Compound & Space group & Case & Theory & Remark & Result \\
\hline
Sn_6 supported on the 0.5 ML (2×1) phase of O chemisorbed in the threefold hollows of W(110) & - & lowest form found, unreacted with the surface & r2SCAN+rVV10 & this method missed its lab check; a larger cell may hold a lower, longer shape; the flat form isn't level & energy to split into adsorbed clusters of 4 and 2 atoms 0.18 eV \\
VSi2 & P6222 & free-standing 0.41 nm thick (10-11) film, 9 atomic layers, both faces Si-terminated and cut 0.60 Å above the next Si layer & PBEsol on rescaled r2SCAN geometries & this method missed its lab check on elements' work functions & work function 4.93 eV \\
amorphous Na2Si2O5 network & - & reaction Si-O + HF → Si-F + H-O of one molecule with one Si-O bond, at one 1.57 Å bond picked for a low transition state, with the attacked Si bonded to 4 O, and the leaving O to 1 Si and 3 Na at angles of 99°, 101° and 116° to the bond & PBE0-D3(BJ) on r2SCAN+rVV10 geometries & the same calculation in r2SCAN+rVV10 missed its lab check on reaction energies; a learned potential made the glass; other bonds change too; the search is unsure in glasses with a metal; the molecule falls apart with no barrier; the attacked bond doesn't fully break & reaction energy (from the free gas and the empty glass, negative if favourable) -0.86 eV \\
(0001)-oriented wurtzite-phase ZnO, surface-hydroxylated to 5.6 bridging OH groups/nm² & - & surface Zn atom (bonded to 3 O, and to F of the adsorbate; 1.2 Å below the adsorbate-free surface's top heavy atom) beside reacted NF3 (split into NO (with O from the slab, on O) and 3 × F (on Zn)), coverage 0.92 per nm² & r2SCAN+rVV10 & the slab has an unscreened polarization field; other products may be lower & shortest bond length Zn-O 1.95 Å; longest bond length Zn-O 2.04 Å; bond length Zn-F (to the adsorbate) 2.11 Å \\
pristine Ru(0001) & - & N atom (bonded to 2 C and Zr, and to Ru of the surface; one of 3 alike) of intact adsorbed Zr(NEtMe)4, coverage 0.63 per nm² & r2SCAN ΔSCF on r2SCAN+rVV10 geometries & not checked against measurements & core-level N 1s binding-energy shift (relative to N bonded to 2 C and Zr in gaseous Zr(NEtMe)4, after adding the adsorbate-free surface's work function) 0.93 eV; initial-state part of the N 1s shift (relative to N bonded to 2 C and Zr in gaseous Zr(NEtMe)4, after adding the adsorbate-free surface's work function) 3.08 eV; final-state (screening) part of the N 1s shift (relative to N bonded to 2 C and Zr in gaseous Zr(NEtMe)4, after adding the adsorbate-free surface's work function) -2.15 eV \\
splitting of the silicon model compound SiF3-SiH2F at the Si-Si bond by the HF2⁻ anion in water & - & 3 further explicit waters, etchant at 1 mol/L, associative path & r2SCAN-D4/SMD//B3LYP-D4 & this method missed its lab check & Gibbs energy of the reactant complex relative to the separated reactants (25 °C) 21.3 kJ/mol; Gibbs energy of the first transition state relative to the separated reactants (Si-O forms and H transfer, 25 °C) 22.7 kJ/mol; Gibbs energy of the first intermediate relative to the separated reactants (adduct, 25 °C) -12.6 kJ/mol; Gibbs energy of the second transition state relative to the separated reactants (Si-F forms, Si-O breaks and 3 H transfers, 25 °C) 11.5 kJ/mol; Gibbs energy of the second intermediate relative to the separated reactants (adduct, 25 °C) -33.5 kJ/mol; Gibbs energy of the third transition state relative to the separated reactants (Si-F forms and H transfer, 25 °C) -16.1 kJ/mol \\
monoclinic (P21/c) Hf0.25Zr0.75O2 with Sr on 6.25% of the cation sites and compensating vacancies on 3.12% of the O sites & - & stress-free, one quasi-random Zr23Hf7Sr2O62 cell & HSE06 on r2SCAN+rVV10 geometries & not checked against measurements & highest filled level relative to the polar Pca21 phase's (aligned at the anions) -0.01 eV; lowest empty level relative to the polar Pca21 phase's (aligned at the anions) 0.11 eV \\
m-ZrO2 & - & (Cl_O + Y_Zr) complex, in its lowest form at each charge & DD-r2SCAN & not checked against measurements & lowest principal value of the elastic dipole (positive if it expands the crystal) (charge 0) 2.8 eV; middle principal value of the elastic dipole (positive if it expands the crystal) (charge 0) 12.9 eV; highest principal value of the elastic dipole (positive if it expands the crystal) (charge 0) 29.9 eV \\
amorphous In-Ga-Zn oxide (In:Ga:Zn = 2:3:1) & - & O atom (bonded to 2 In and 2 Ga; to 1 In and 2 Ga without the defect; 3.95 Å from the defect) at an O vacancy (charge 0; the missing O was bonded to 2 In, 1 Ga and 1 Zn; nearest metals Zn at 1.4 Å, In at 1.8 Å, In at 2.3 Å, Ga at 2.7 Å and Ga at 3.8 Å) & HSE06 on r2SCAN geometries & such values missed their lab check; a learned potential made the glass & quadrupole coupling C_Q of ¹⁷O 3.44 MHz \\
a regular C-C bond with added Cl near the interface of SiO2 on the polar faces of 4H-SiC (model 4) & - & 1.1 Å into the 4H-SiC from interface 1, the Si face, (0001), of 4H-SiC against SiO2 & HISS & one site in one model; the passivant doesn't stay bonded at the defect; the defect moves or rebonds away from this site; its depth differs with its charge; the same calculation in HSE06 missed its lab check & transition level above valence band of 4H-SiC (+1/-1) 1.66 eV \\
SiH3Cl adsorbed on Si-terminated Mo3Si(110) precovered with 8.9 Si per nm² & - & 1.35 nm² cell & r2SCAN+rVV10//rev-vdW-DF2 & the same calculation in rev-vdW-DF2 missed its lab check on clean surfaces & adsorption energy (negative if bound) -0.39 eV \\
α-Al2O3 & - & As_Al, net spin 1 μB at charge -1 and 0 μB at charge -2 & r²SCAN & such values missed their lab check & relaxation energy (charge -1, from the geometry of charge -2) 1.66 eV; Huang Rhys factor (charge -1, from the geometry of charge -2) 36; effective phonon energy (charge -1, along the -1/-2 configuration coordinate) 39 meV; relaxation energy (charge -2, from the geometry of charge -1) 1.50 eV; Huang Rhys factor (charge -2, from the geometry of charge -1) 33; effective phonon energy (charge -2, along the -1/-2 configuration coordinate) 37 meV \\
Hf in place of one Si atom 5.3 Å below the Si-terminated ZrSi2(021) surface & - & axes c < a < b & rev-vdW-DF2 & - & height of Hf above the clean surface's top atoms -4.66 Å; displacement of Hf from the lattice site 0.63 Å; distance from Hf to the nearest Si 2.56 Å; distance from Hf to the nearest Zr 2.82 Å; Bader charge of Hf 0.89 e; largest displacement of a host atom 0.35 Å \\
HfZrO4 & #7 & (F_O + Ti_Hf) complex, polar orthorhombic phase, Hf and Zr in alternate (001) planes, charge +2, spin 1/2, on the O site with 1 Hf and 2 Zr at a mean 2.11 Å, about C1 symmetry, nucleus: Ti with 6 O at 1.88 to 2.11 Å and 1 F at 2.44 Å, part of the defect, 2.1 Å from the atom with the most spin & HSE06 & transition-metal guests' couplings missed their lab check; much of the isotropic part may be the PAW potential's error; the orbital term is left out, and may be large & isotropic ⁴⁷Ti hyperfine coupling a 4.56 MHz \\
an extra Zn atom in amorphous La2O3 & - & charge 0, mean over cells' lowest sites & r²SCAN & this method missed its lab check; a learned potential made the glass; charge or spin leaves the guest in some cells & distance from Zn to its nearest atom 1.97 Å \\
Si(001)–Si2N2O interface & - & O atom (bonded to 2 Si at 1.60 to 1.62 Å with an angle of 116°; 2.6 Å from the defect's centre; 4.1 Å into the amorphous Si2N2O from the other interface) at a Si dangling bond (backed by two N and one O) with added OH (charge 0; 3.9 Å into the amorphous Si2N2O from the interface) in a stack & HSE06 & one small model of the interface & intrinsic-atomic-orbital (IAO) charge of O (ground state) -0.89 e \\